According to Boltzmann equation in r2SCAN, chalcopyrite lithium indium telluride (space group I-42d, tetragonal) has a share of the lattice thermal conductivity that is tunnelling between modes at 300 K by the Boltzmann equation in r2SCAN of 1.30 %, a ratio of the lattice thermal conductivity in r2SCAN at 300 K in the best direction to that in the worst of 1.37, a lattice thermal conductivity in r2SCAN at 300 K in the worst direction of 4.62 W/(m K), a mean width of the phonons, as a share of their frequency, in r2SCAN at 300 K of 1.3 % and a mean lattice thermal conductivity at 300 K by the Boltzmann equation in r2SCAN of 5.20 W/(m K).
At the Boltzmann equation in r2SCAN+rVV10 level, SnMgCu2Te4 (space group I-42m, tetragonal) shows a share of the lattice thermal conductivity that is tunnelling between modes at 300 K by the Boltzmann equation in r2SCAN of 1.22 %, a ratio of the best direction's lattice thermal conductivity to the worst's at 300 K by the Boltzmann equation in r2SCAN of 1.26, a lattice thermal conductivity in its worst direction at 300 K by the Boltzmann equation in r2SCAN of 5.09 W/(m K), a mean width of the phonons, as a share of their frequency, at 300 K by the Boltzmann equation in r2SCAN of 1.54 % and a mean lattice thermal conductivity at 300 K by the Boltzmann equation in r2SCAN of 5.98 W/(m K).
At the Boltzmann equation in r2SCAN level, Li4WO5 (space group I4) shows a share of the lattice thermal conductivity that is tunnelling between modes at 300 K by the Boltzmann equation in r2SCAN of 13.85 %, a ratio of the best direction's lattice thermal conductivity to the worst's at 300 K by the Boltzmann equation in r2SCAN of 1.45, a lattice thermal conductivity in its worst direction at 300 K by the Boltzmann equation in r2SCAN of 3.57 W/(m K), a mean width of the phonons, as a share of their frequency, at 300 K by the Boltzmann equation in r2SCAN of 6.32 % and a mean lattice thermal conductivity in r2SCAN at 300 K of 4.1 W/(m K).
According to Boltzmann equation in r2SCAN, Pr2SeS2 (space group P-3m1, trigonal) has a share of the lattice thermal conductivity that is tunnelling between modes at 300 K by the Boltzmann equation in r2SCAN of 4.95 %, a ratio of the best direction's lattice thermal conductivity to the worst's at 300 K by the Boltzmann equation in r2SCAN of 1.21, a lattice thermal conductivity in its worst direction at 300 K by the Boltzmann equation in r2SCAN of 1.93 W/(m K), a mean width of the phonons, as a share of their frequency, at 300 K by the Boltzmann equation in r2SCAN of 2.96 % and a mean lattice thermal conductivity in r2SCAN at 300 K of 2.07 W/(m K).
When Ga2Te3 (sphalerite, F-43m) is measured, the thermal conductivity is 1.4 W/(m K) (approximate). According to Boltzmann equation in r2SCAN+rVV10, Ga2Te3 (space group Cc) has a share of the lattice thermal conductivity that is tunnelling between modes at 300 K by the Boltzmann equation in r2SCAN of 1.86 %, a ratio of the lattice thermal conductivity in r2SCAN with dispersion forces at 300 K in the best direction to that in the worst of 1.44, a lattice thermal conductivity in r2SCAN with dispersion forces at 300 K in the worst direction of 2.60 W/(m K), a mean width of the phonons, as a share of their frequency, in r2SCAN with dispersion forces at 300 K of 1.1 % and a mean lattice thermal conductivity at 300 K by the Boltzmann equation in r2SCAN of 3.24 W/(m K).
As measured, TiO2 (phase not stated) has a thermal conductivity of 8.8 W/(m K). At the Boltzmann equation in r2SCAN level, cotunnite-type titanium dioxide shows a share of the lattice thermal conductivity that is tunnelling between modes at 300 K by the Boltzmann equation in r2SCAN of 18.00 %, a ratio of the best direction's lattice thermal conductivity to the worst's at 300 K by the Boltzmann equation in r2SCAN of 1.61, a lattice thermal conductivity in its worst direction at 300 K by the Boltzmann equation in r2SCAN of 4.15 W/(m K), a mean width of the phonons, as a share of their frequency, at 300 K by the Boltzmann equation in r2SCAN of 4.20 % and a mean lattice thermal conductivity in r2SCAN at 300 K of 5.71 W/(m K).
According to Boltzmann equation in r2SCAN, SnSi2O6 (space group C2/c, monoclinic) has a share of the lattice thermal conductivity that is tunnelling between modes at 300 K by the Boltzmann equation in r2SCAN of 2.41 %, a ratio of the best direction's lattice thermal conductivity to the worst's at 300 K by the Boltzmann equation in r2SCAN of 1.61, a lattice thermal conductivity in its worst direction at 300 K by the Boltzmann equation in r2SCAN of 10.16 W/(m K), a mean width of the phonons, as a share of their frequency, at 300 K by the Boltzmann equation in r2SCAN of 1.18 %, a mean lattice thermal conductivity at 300 K by the Boltzmann equation in r2SCAN of 12.92 W/(m K) and a mean lattice thermal conductivity in r2SCAN at 300 K in grains of 20 nm of 4.3 W/(m K).
According to Boltzmann equation in r2SCAN+rVV10, ZnCd2Te3 (space group Cc, monoclinic) has a share of the lattice thermal conductivity that is tunnelling between modes at 300 K by the Boltzmann equation in r2SCAN of 3.00 %, a ratio of the best direction's lattice thermal conductivity to the worst's at 300 K by the Boltzmann equation in r2SCAN of 1.12, a lattice thermal conductivity in its worst direction at 300 K by the Boltzmann equation in r2SCAN of 3.79 W/(m K), a mean width of the phonons, as a share of their frequency, at 300 K by the Boltzmann equation in r2SCAN of 1.90 % and a mean lattice thermal conductivity in r2SCAN with dispersion forces at 300 K of 3.95 W/(m K).
At the Boltzmann equation in r2SCAN level, CuGaTeS (space group Cc) shows a share of the lattice thermal conductivity that is tunnelling between modes at 300 K by the Boltzmann equation in r2SCAN of 0.98 %, a ratio of the best direction's lattice thermal conductivity to the worst's at 300 K by the Boltzmann equation in r2SCAN of 1.30, a lattice thermal conductivity in its worst direction at 300 K by the Boltzmann equation in r2SCAN of 7.03 W/(m K), a mean width of the phonons, as a share of their frequency, at 300 K by the Boltzmann equation in r2SCAN of 1.90 % and a mean lattice thermal conductivity in r2SCAN at 300 K of 8.12 W/(m K).
At the Boltzmann equation in r2SCAN level, ordered Hg0.2Cd0.8S (space group R3m, rhombohedral) shows a share of the lattice thermal conductivity that is tunnelling between modes at 300 K by the Boltzmann equation in r2SCAN of 4.72 %, a ratio of the best direction's lattice thermal conductivity to the worst's at 300 K by the Boltzmann equation in r2SCAN of 2.32, a lattice thermal conductivity in its worst direction at 300 K by the Boltzmann equation in r2SCAN of 1.40 W/(m K), a mean width of the phonons, as a share of their frequency, at 300 K by the Boltzmann equation in r2SCAN of 2.44 % and a mean lattice thermal conductivity in r2SCAN at 300 K of 2.62 W/(m K).
According to Boltzmann equation in r2SCAN+rVV10, Bi2MgCaBa (space group Cmc21, orthorhombic) has a share of the lattice thermal conductivity that is tunnelling between modes at 300 K by the Boltzmann equation in r2SCAN of 3.80 %, a ratio of the best direction's lattice thermal conductivity to the worst's at 300 K by the Boltzmann equation in r2SCAN of 1.74, a lattice thermal conductivity in its worst direction at 300 K by the Boltzmann equation in r2SCAN of 1.46 W/(m K), a mean width of the phonons, as a share of their frequency, at 300 K by the Boltzmann equation in r2SCAN of 1.48 % and a mean lattice thermal conductivity in r2SCAN with dispersion forces at 300 K of 1.94 W/(m K).
At the Boltzmann equation in r2SCAN+rVV10 level, SnAlAgSe4 (space group I-4, tetragonal) shows a share of the lattice thermal conductivity that is tunnelling between modes at 300 K by the Boltzmann equation in r2SCAN of 3.18 %, a ratio of the best direction's lattice thermal conductivity to the worst's at 300 K by the Boltzmann equation in r2SCAN of 1.08, a lattice thermal conductivity in its worst direction at 300 K by the Boltzmann equation in r2SCAN of 1.94 W/(m K), a mean width of the phonons, as a share of their frequency, at 300 K by the Boltzmann equation in r2SCAN of 2.18 % and a mean lattice thermal conductivity in r2SCAN with dispersion forces at 300 K of 2 W/(m K).